With r²SCAN, we obtain for a dilute Ga solute in V3Se4 [C2/m] (remark: it replaces V) an enthalpy of solution at saturation of 0.67 eV and a misfit volume ΔV of 5.5 Å³ per solute atom.
Calculations on a dilute Rh dopant in SrNi4Sn2 [I4/mcm] with r²SCAN (remark: it replaces Ni) yield an enthalpy of solution at saturation of 0.35 eV and a misfit volume ΔV of 4.4 Å³ per solute atom.
With r²SCAN, we obtain for a dilute Mn dopant in Ca2Pd5Cu2In [P4/mbm] (remark: it replaces In) an enthalpy of solution at saturation of 0.67 eV, a misfit volume ΔV of -3.5 Å³ per solute atom and a solute magnetic moment of 4.4 Bohr magnetons.
Calculations on a dilute Al dopant in ZrCu4Ag [F-43m] with r²SCAN (remark: it replaces Cu) yield an enthalpy of solution at saturation of 0.09 eV and a misfit volume ΔV of 3.1 Å³ per solute atom.
Calculations on a dilute La dopant in B20 CoSi with r²SCAN (remark: it replaces Si) yield an enthalpy of solution at saturation of 6.38 eV and a misfit volume ΔV of 19.6 Å³ per solute atom.
Calculations on a dilute Nb solute in YZnSn2 [P4/nmm] with r²SCAN (remark: it replaces Y) yield an enthalpy of solution at saturation of 0.76 eV and a misfit volume ΔV of -17.1 Å³ per solute atom.
Calculations on a dilute Al dopant in eta-AuSn4 [Ccce] with r²SCAN (remark: it replaces Sn) yield an enthalpy of solution at saturation of 0.57 eV and a misfit volume ΔV of -8.9 Å³ per solute atom.
With r²SCAN, we obtain for a dilute Ge dopant in Bi2Ir2O7 pyrochlore (remark: it replaces Bi) an enthalpy of solution at saturation of 0.70 eV and a misfit volume ΔV of -1.5 Å³ per solute atom.
Calculations on dilute niobium incorporated on the ruthenium sublattice in Ru2B3 [P63/mmc] with r²SCAN yield an enthalpy of solution at saturation of 1.55 eV and a misfit volume ΔV of 4.4 Å³ per solute atom.
With r²SCAN, we obtain for a dilute Sb dopant in DyTiGe [P4/nmm] (remark: it replaces Ge) an enthalpy of solution at saturation of 0.14 eV and a misfit volume ΔV of 7.2 Å³ per solute atom.
With r²SCAN, we obtain for a dilute Pt solute in C49 TiSi2 [Cmcm] (remark: it replaces Si) an enthalpy of solution at saturation of 0.64 eV and a misfit volume ΔV of 2.8 Å³ per solute atom.
Calculations on a dilute As solute in B2 CoAl [Pm-3m] with r²SCAN (remark: it replaces Al) yield an enthalpy of solution at saturation of 1.02 eV and a misfit volume ΔV of 1.2 Å³ per solute atom.